Calculated properties

crystal; symmetry; case; theory; mean nearest-neighbour (NN) spacing [Å]; geometric slab thickness excluding atomic radii [Å]; shortest nearest-neighbor distance [Å]
TaP; I41md; (110) surface, 5.9 Å film; DFT-PBEsol; 2.454; 4.860; 2.352